Computed values

PBEsol gives rhombohedral ZnSiO3 (zinc metasilicate) (R3c, no. 161) an orientationally averaged effective hole mass (harmonic average) of 1.988 mₑ, a shear modulus (VRH average) of 145.8 GPa, a Young's modulus (Voigt–Reuss–Hill average) of 366.1 GPa, a C11 of 511.6 GPa, a C12 of 191.2 GPa and a C13 of 123.6 GPa.
PBEsol+U predicts that tetragonal Ti2Pb2CaSr3O12 (P-4, no. 81) (remark: doubtful) has an orientationally averaged effective hole mass (harmonic average) of 2.885 mₑ.